cubic diamond (C), substitutional Rh, charge 0, spin 1/2, about C3v symmetry, nucleus: C with 3 C at 1.49 Å and 1 Rh at 1.83 Å, with the most spin by r2SCAN on HSE06 geometries (remark: in a test radical the isotropic part was over 25% off the all-electron value) -> carbon-13 contact hyperfine coupling 70.8 MHz, dipolar ¹³C hyperfine coupling constant T (A∥ = a_iso + 2T) 44.5 MHz
4H-SiC, complex formed by Al incorporated on the Si sublattice and Cl incorporated on the C sublattice, 4H polytype, charge +1, spin 1/2, on the hexagonal site of C and the hexagonal site of Si, about Cs symmetry, nucleus: C with 4 Si at 1.83 to 1.91 Å, 1.83 Å from the atom with the most spin by PBEsol on HSE06 geometries -> carbon-13 contact hyperfine coupling 25.0 MHz, dipolar ¹³C hyperfine coupling constant T (A∥ = a_iso + 2T) 1.24 MHz, Voronoi atomic spin population ρ 0.026 electrons